Task: estimate the DFT-HSE06 result for the (100) surface of BaAgSF [P4/nmm] (8.4 Å film).
Answer: average nearest-neighbor distance 2.529 Å, extent of the slab's atomic coordinates along the surface normal 6.567 Å and min. internuclear distance 2.441 Å

Q: What does DFT-HSE06 give for a (110) slab of cubic BaF2 [Fm-3m, #225] (4.3 Å film)?
A: The average nearest-neighbor distance is 2.523 Å, the extent of the slab's atomic coordinates along the surface normal is 2.115 Å and the min. internuclear distance is 2.523 Å.

Q: What does r²SCAN+D3(BJ) give for a sheet of UB2O6 [C2] (1 layer)?
A: The average nearest-neighbor distance is 1.479 Å, the separation of the outermost nuclei along the surface normal is 3.514 Å, the lattice parameter along the a axis is 4.213 Å and the length of lattice vector b is 12.64 Å.

Q: What does DFT-r2SCAN give for a (010) slab of HgCu2GeSTe3 [Cm, #8] (8.5 Å film)?
A: The average nearest-neighbor distance is 2.403 Å, the extent of the slab's atomic coordinates along the surface normal is 8.284 Å and the min. internuclear distance is 2.142 Å.

Q: What does DFT-PBEsol give for a film with its surfaces parallel to the (0001) planes of FeMn3 (about 12 Å thick ({0001} on the underlying hexagonal axes), with Sn for the outermost Fe)?
A: The average nearest-neighbor distance is 2.368 Å, the separation of the outermost nuclei along the surface normal is 11.48 Å and the distance from a substituent to the closest unsubstituted atom of the slab is 2.639 Å.

Task: estimate the DFT-r2SCAN result for a (100) slab of Ru4VGe3 [I4/mmm, #139] (6.3 Å film).
Answer: average nearest-neighbor distance 2.501 Å, extent of the slab's atomic coordinates along the surface normal 4.787 Å and min. internuclear distance 2.453 Å

Task: estimate the DFT-HSE06 result for the (11-20) surface of Mg2SeTe [R-3m] (12.1 Å film).
Answer: average nearest-neighbor distance 2.657 Å, extent of the slab's atomic coordinates along the surface normal 10.91 Å and min. internuclear distance 2.575 Å

Task: estimate the DFT-r2SCAN result for a (11-20) slab of AlZnHf4N2 [P-6m2, #187] (6.4 Å film).
Answer: average nearest-neighbor distance 2.231 Å, extent of the slab's atomic coordinates along the surface normal 4.845 Å and min. internuclear distance 2.051 Å

Q: What does DFT-r2SCAN give for a (001) slab of Ga2Au3Y [C2/m, #12] (12.7 Å film)?
A: The average nearest-neighbor distance is 2.627 Å, the extent of the slab's atomic coordinates along the surface normal is 11.12 Å and the min. internuclear distance is 2.459 Å.

Task: estimate the DFT-r2SCAN result for a (10-11) slab of SnV [P6/mmm, #191] (7.6 Å film).
Answer: average nearest-neighbor distance 2.592 Å, extent of the slab's atomic coordinates along the surface normal 7.031 Å and min. internuclear distance 2.391 Å

Task: estimate the r²SCAN+rVV10 result for a two-dimensional structure of ZnSnSeTe [P63mc, #186] (1 layer).
Answer: average nearest-neighbor distance 2.640 Å, separation of the outermost nuclei along the surface normal 5.015 Å and lattice parameter along the a axis 4.074 Å

Q: What does DFT-r2SCAN give for a (100) slab of ZrHf4C2N3 [C2/m, #12] (9.3 Å film)?
A: The average nearest-neighbor distance is 2.150 Å, the extent of the slab's atomic coordinates along the surface normal is 8.092 Å and the min. internuclear distance is 2.014 Å.

Task: estimate the DFT-r2SCAN result for a (100) slab of BiY4Te3 [I4/mmm, #139] (6.1 Å film).
Answer: average nearest-neighbor distance 3.088 Å, extent of the slab's atomic coordinates along the surface normal 3.962 Å and min. internuclear distance 3.068 Å

Q: What does DFT-r2SCAN give for the (11-20) surface of Zr2AlN [R-3m] (4.8 Å film)?
A: The average nearest-neighbor distance is 2.324 Å, the extent of the slab's atomic coordinates along the surface normal is 3.129 Å and the min. internuclear distance is 2.101 Å.

Q: What does r²SCAN+D3(BJ) give for a sheet of Hg4TeSO8 [P2] (2 layers)?
A: The average nearest-neighbor distance is 1.806 Å, the separation of the outermost nuclei along the surface normal is 10.36 Å and the mean spacing of neighbouring layers is 4.649 Å.

Q: What does DFT-r2SCAN give for a (101) slab of ZnAg4Mg5 [P4/mmm, #123] (9.8 Å film)?
A: The average nearest-neighbor distance is 2.808 Å, the extent of the slab's atomic coordinates along the surface normal is 8.971 Å and the min. internuclear distance is 2.743 Å.

Q: What does DFT-HSE06 give for a (100) slab of MgCs2Cl4 [I4/mmm, #139] (5.1 Å film)?
A: The average nearest-neighbor distance is 2.721 Å, the extent of the slab's atomic coordinates along the surface normal is 3.964 Å and the min. internuclear distance is 2.407 Å.

Task: estimate the HSE06+D3 result for a two-dimensional structure of rhombohedral As2Te3 (3 layers).
Answer: average nearest-neighbor distance 2.831 Å

Q: What does DFT-r2SCAN give for a (100) slab of ZnCa3 [Pnma, #62] (3.9 Å film)?
A: The average nearest-neighbor distance is 3.141 Å, the extent of the slab's atomic coordinates along the surface normal is 3.386 Å and the min. internuclear distance is 3.045 Å.

Q: What does DFT-r2SCAN give for a (110) slab of Nb2Y2C3 [C2/m, #12] (9.7 Å film)?
A: The average nearest-neighbor distance is 2.178 Å, the extent of the slab's atomic coordinates along the surface normal is 8.864 Å and the min. internuclear distance is 2.006 Å.

Task: estimate the DFT-r2SCAN result for a (101) slab of IrTaCa [P4/nmm, #129] (15.0 Å film).
Answer: average nearest-neighbor distance 2.744 Å, extent of the slab's atomic coordinates along the surface normal 14.16 Å and min. internuclear distance 2.412 Å

Task: estimate the DFT-PBEsol result for a film with its surfaces parallel to the (010) planes of Ni3Pt3Co (about 7 Å thick (on the ordered crystal's own axes), with Pd for the outermost Pt).
Answer: average nearest-neighbor distance 2.477 Å, separation of the outermost nuclei along the surface normal 5.875 Å and distance from a substituent to the closest unsubstituted atom of the slab 2.528 Å

Task: estimate the DFT-r2SCAN result for the (001) surface of Pd6CuGa5 [P2/m] (18.4 Å film).
Answer: average nearest-neighbor distance 2.585 Å, extent of the slab's atomic coordinates along the surface normal 17.13 Å and min. internuclear distance 2.536 Å

Task: estimate the DFT-HSE06 result for a (010) slab of VNbO5 [P21/m, #11] (9.2 Å film).
Answer: average nearest-neighbor distance 1.737 Å, extent of the slab's atomic coordinates along the surface normal 8.382 Å and min. internuclear distance 1.554 Å

Task: estimate the DFT-r2SCAN result for a (100) slab of GaCu2Y2 [C2/c, #15] (9.1 Å film).
Answer: average nearest-neighbor distance 2.605 Å, extent of the slab's atomic coordinates along the surface normal 7.156 Å and min. internuclear distance 2.496 Å

Task: estimate the DFT-r2SCAN result for a (10-10) slab of AlAuHf [P-62m, #189] (11.7 Å film).
Answer: average nearest-neighbor distance 2.653 Å, extent of the slab's atomic coordinates along the surface normal 10.23 Å and min. internuclear distance 2.568 Å

Q: What does DFT-PBEsol give for a film with its surfaces parallel to the (110) planes of CoNbTi2 (about 8 Å thick (on the ordered crystal's own axes), with Fe for the outermost Co)?
A: The average nearest-neighbor distance is 2.508 Å, the separation of the outermost nuclei along the surface normal is 6.422 Å and the distance from a substituent to the closest unsubstituted atom of the slab is 2.369 Å.

Task: estimate the DFT-HSE06 result for a (11-20) slab of HgZrS2 [R-3m, #166] (7.2 Å film).
Answer: average nearest-neighbor distance 2.699 Å, extent of the slab's atomic coordinates along the surface normal 5.925 Å and min. internuclear distance 2.392 Å

Task: estimate the DFT-r2SCAN result for a (001) slab of Ga2Ir4SrGe4 [I-42m, #121] (8.9 Å film).
Answer: average nearest-neighbor distance 2.493 Å, extent of the slab's atomic coordinates along the surface normal 8.196 Å and min. internuclear distance 2.357 Å

Task: estimate the DFT-HSE06 result for a (010) slab of ZnCd2S2Te [Imm2, #44] (6.3 Å film).
Answer: average nearest-neighbor distance 2.484 Å, extent of the slab's atomic coordinates along the surface normal 4.790 Å and min. internuclear distance 2.343 Å

Q: What does DFT-r2SCAN give for the (101) surface of Ta4GaB [P4/mcc] (9.6 Å film)?
A: The average nearest-neighbor distance is 2.382 Å, the extent of the slab's atomic coordinates along the surface normal is 8.283 Å and the min. internuclear distance is 2.029 Å.

Task: estimate the DFT-r2SCAN result for a (11-20) slab of Au2Pt [P-3m1, #164] (4.3 Å film).
Answer: average nearest-neighbor distance 2.748 Å, extent of the slab's atomic coordinates along the surface normal 2.846 Å and min. internuclear distance 2.512 Å